Simulation summary

Mo2S3Se3Ta (space group Cm)
functional: rev-vdW-DF2
DOS within ~0.2 eV of EF: 0.319 states/eV per atom